- chalcopyrite CuInSe2 [I-42d]: hybrid DFT (HSE06) computed energy gap 0.77 eV [measured: band gap 1.01 eV]
- trigonal Cd$_6$S$_2$Se$_3$Te [P3m1]: PET-OMat-S (machine-learned potential) arithmetic mean of the Voigt and Reuss shear moduli 14.97 GPa, isotropic Young's modulus in the Voigt–Reuss–Hill (VRH) scheme 40.42 GPa, elastic modulus C$_{11}$ 66.42 GPa, elastic modulus C$_{12}$ 36.82 GPa, elastic modulus C$_{13}$ 30.91 GPa, elastic modulus C$_{33}$ 74.86 GPa
- V2Te [I4/mmm]: DFT (r2SCAN) (remark: doubtful) orientation-averaged ρλ product 9.248 10⁻¹⁶ Ω m²
- rhombohedral InGaAs$_2$ [R3m]: HLE16 (remark: doubtful: the gap is so narrow that the bands may be crossed or inverted) computed E$_g$ (direct) 0.050 eV [measured: Ga0.5In0.5As (alloy, F-43m): band gap 0.81 eV]
- tetragonal In$_2$BP$_3$ [I$\bar{4}$m2], +3% uniaxial strain along [001]: DFT-PBEsol V/N 20.2 Å³/atom
- LaMnSbO6 [P312], -3% biaxial strain in the (10-10) plane, other dimensions held: hybrid DFT (HSE06) computed energy gap 4.32 eV
- trigonal AuNiSb$_2$ [P$\bar{3}$m1]: vdW-DF-C09 E$_{form}$ -0.03 eV per atom
- monoclinic LaSeO$_3$H [P2$_1$/m]: hybrid DFT (HSE06) average of the 2 shortest interatomic distances from the H site 2.344 Å